Calculated properties

- CaPbS₂ (P4/mmm): r2SCAN+rVV10 modulus of elasticity in shear 35 GPa, Young's modulus (Y) 89 GPa
- Hf₂ZrSe₆ (P3̄m1): r2SCAN+D4 modulus of elasticity in shear 16 GPa, Young's modulus (Y) 42 GPa